Calculated properties

| Crystal | System | Functional | Remark | Excess energy over the rutile-type (P42/mnm) bulk crystal [meV per cation] | Bulk transformation energy from rutile (P42/mnm) to the polymorph from which the slab was cut [meV per cation] |
|---|---|---|---|---|---|
| substrate-free brookite-type TiO2 film ((001) orientation, 6 cation layers) | hkl relative to a 9.2 Å × 5.4 Å × 5.1 Å cell, unpassivated | r2SCAN on r2SCAN+rVV10 geometries | not checked against measurements; these methods wrongly put other TiO2 phases below rutile | 269.2 | -28.7 |